DFT results

Cs2SnCl4Br2 [I4/mmm], (100) surface, 3.8 Å film; HSEsol; theoretical band gap 3.89 eV
BaZnO2 [Pna21]; r2SCAN+D3(BJ); theoretical band gap 2.75 eV
TaRhCuGa [F-43m]; rMS-RPBEl (remark: doubtful: the gap is so narrow that the bands may be crossed or inverted); theoretical band gap 0.08 eV
Al5PAs4 [Imm2]; WC; theoretical band gap 1.35 eV